crystal & space group & case & method & calculated band gap [eV] \\
\hline
ZrSe2 & - & sheet & PW91 & 0.42 \\
Hf₂Sn₂S₅Se₃ & Pm, no. 6 & - & HSE & 0.45 \\